[RPBE on r2SCAN geometries] rearranged form of amorphous HfO2 with F, then modified (added HF: 5.0 per nm²), recoil ejection of H from the surface, 1.19 nm² slab at 0 K, H launched along the outward normal from 2.36 Å below the top atom, 1 bond to substrate F (remark: not checked against measurements; a learned potential made the glass): energy to remove a neutral H atom to infinity without relaxation = 5.60 eV
[PBEsol on r2SCAN geometries] initially bare Al(100), then modified (added Cl: 12.6 per nm²), recoil ejection of AlCl from the surface, kick along the outward normal to the group fragment of 1 Al and 1 Cl as a whole with ligands that it shared with its neighbours, which has 4 Al-Al and 1 Cl-Al bonds to the surface and whose Al lies 3.74 Å below the highest atom, 1.27 nm² cell at 0 K (remark: the same calculation in r2SCAN missed its lab check on differences between elements' cohesive energies): frozen-atom removal energy (to take neutral fragment of 1 Al and 1 Cl far away with every atom frozen) = 3.66 eV
[RPBE on r2SCAN geometries] Si(111), with one H on each top Si atom, then modified (added HCl: 1.7 per nm²), recoil ejection of H from the surface, kick along the outward normal to the H atom, which has 1 H-Si bond to the surface and is outermost, 1.15 nm² cell at 0 K (remark: the same calculation in r2SCAN missed its lab check on differences between elements' cohesive energies): energy to remove a neutral H atom to infinity without relaxation = 3.48 eV